Computed values

According to RPBE, the (001) surface plane of Sc2Ni2PbBi [P-4m2] has a carbon adsorption energy calculated with the RPBE functional of 2.85 eV.

According to RPBE, the (001) surface plane of Pt5InP [P4/mmm] has a carbon adsorption energy calculated with the RPBE functional of 1.91 eV, a RPBE adsorption energy of CH3 of 0.15 eV and a RPBE-calculated ΔE_ads(C) − ΔE_ads(CH3) of 1.76 eV.

According to RPBE, the (001) surface plane of LaIrAgSn2 [P4/nmm] has a carbon adsorption energy calculated with the RPBE functional of 3.73 eV, a RPBE adsorption energy of CH3 of 1.34 eV and a RPBE-calculated ΔE_ads(C) − ΔE_ads(CH3) of 2.39 eV.

According to RPBE, the (100) surface plane of Mg2RhAu [P4/mmm] (remark: relaxed again to a volume 11% larger than its try's) has a carbon adsorption energy calculated with the RPBE functional of 1.62 eV, a RPBE adsorption energy of CH3 of 0.87 eV and a RPBE-calculated ΔE_ads(C) − ΔE_ads(CH3) of 0.75 eV.

According to RPBE, the (001) surface plane of Co2TlP2 [I4/mmm] has a carbon adsorption energy calculated with the RPBE functional of 4.76 eV.

According to RPBE, the (001) surface of PrCo2P2 [I4/mmm] has a carbon adsorption energy calculated with the RPBE functional of 3.23 eV.

According to RPBE, the (10-10) surface of PdAuSn2 [P-3m1] has a carbon adsorption energy calculated with the RPBE functional of 4.21 eV, a RPBE adsorption energy of CH3 of 0.85 eV and a RPBE-calculated ΔE_ads(C) − ΔE_ads(CH3) of 3.35 eV.

According to RPBE, the (10-11) surface plane of Pd4As3Se5 [R3] has a carbon adsorption energy calculated with the RPBE functional of 3.72 eV, a RPBE adsorption energy of CH3 of 0.62 eV and a RPBE-calculated ΔE_ads(C) − ΔE_ads(CH3) of 3.10 eV.

According to RPBE, the (001) surface plane of MgZrIr2Sb2 [P-4m2] has a carbon adsorption energy calculated with the RPBE functional of 2.71 eV.

At the RPBE level, the (110) surface plane of YRhP [P213] shows a carbon adsorption energy calculated with the RPBE functional of 2.47 eV.

According to RPBE, the (001) surface plane of AcPdBiSb [P4/nmm] has a carbon adsorption energy calculated with the RPBE functional of 3.94 eV, a RPBE adsorption energy of CH3 of 0.85 eV and a RPBE-calculated ΔE_ads(C) − ΔE_ads(CH3) of 3.09 eV.

At the RPBE level, the (110) surface plane of Heusler Ni2MnSb [Fm-3m] shows a carbon adsorption energy calculated with the RPBE functional of 2.21 eV, an oxygen adsorption energy calculated with the RPBE functional of 0.09 eV and a ΔE_C* − ΔE_O* (RPBE) of 2.12 eV.

At the RPBE level, the (111) surface of IrCu7 [Fm-3m] shows a carbon adsorption energy calculated with the RPBE functional of 2.48 eV.

According to RPBE, the (001) surface plane of Re10Ga11Si9 [P4] has a carbon adsorption energy calculated with the RPBE functional of 2.36 eV, an oxygen adsorption energy calculated with the RPBE functional of -0.11 eV and a ΔE_C* − ΔE_O* (RPBE) of 2.47 eV.

At the RPBE level, the (0001) surface plane of Pt6Tl4B [R-3m] shows a carbon adsorption energy calculated with the RPBE functional of 3.65 eV, a RPBE adsorption energy of CH3 of 1.52 eV and a RPBE-calculated ΔE_ads(C) − ΔE_ads(CH3) of 2.13 eV.

At the RPBE level, the (310) surface plane of Rh3CuSn2 [C2/m] shows a carbon adsorption energy calculated with the RPBE functional of 2.68 eV.